Simulation summary

Formula & Space group & Case & Theory & Remark & Result \\
\hline
ordered PtS$_{0.2}$Se$_{0.8}$Te & P3m1 & - & HSE06 & doubtful: it includes the strain energy of another functional's geometry & energy of formation -0.43 eV/atom \\
C$_{16}$H$_{10}$HgN$_{4}$S$_{4}$ & C2 & at 2 GPa & r2SCAN+D3(BJ) & - & calculated smallest direct gap 2.521 eV \\
Mn$_{3}$Fe$_{3}$Co$_{2}$Ni$_{2}$ & P4mm & -0.75% biaxial strain in the (001) plane & PBEsol & doubtful & net moment 0.76 μB/atom \\
C$_{6}$BrI$_{2}$N$_{3}$O$_{6}$ & C2 & - & HSE06+D3(BJ) & - & mean electron mass 3.21 m_e \\